Calculated properties

compound, system, method, remark, energy change on desorption of the etch product [eV]
(01-12) surface of α-AlF3 at its hexacoordinate site, "reaction AlH* + 2 F* → Al vacancy + AlHF2(g) at a top Al atom (originally bonded to 6 F), 1.92 nm² surface cell", RPBE//r2SCAN+rVV10, not checked against measurements, 3.08
"fluorinated monoclinic ZrO2(-111), with 18.0 F per nm²", "reaction Zr(TMEDA)* + 4 F* → Zr vacancy + ZrF4(TMEDA)(g) (TMEDA = tetramethylethylenediamine) at a top Zr atom (originally bonded to 6 F; already out on the surface, 6.4 Å from its lattice site), in a rebuilt form of the surface, 1.33 nm² cell", HSE06-D3(BJ)//r2SCAN+rVV10, "not checked against measurements; the surface has many rebuilt forms, and lower ones may exist; the surface is metastable, as it has a lower form", 3.12
(100)-oriented HfF4 surface, "reaction Hf(OH)3* + F* → Hf vacancy + HfF(OH)3(g) at a top Hf atom (originally bonded to 6 F), 1.52 nm² surface cell", RPBE//r2SCAN+rVV10, not checked against measurements, 1.46
β-ZrF4(100) with one added ZrF4 unit, "reaction Zr(NH2)3* + F* → ZrF(NH2)3(g) at the added Zr atom (originally bonded to 6 F), 1.54 nm² surface cell", HSE06-D3(BJ)//r2SCAN+rVV10, not checked against measurements; a state may be metastable, 3.20
NiCl2(10-14) with an extra NiCl2 formula unit, "reaction Ni(C2H5)2* → Ni(C2H5)2(g) at the added Ni atom (originally bonded to 4 Cl), 1.44 nm² surface cell", RPBE//r2SCAN+rVV10, not checked against measurements, 0.60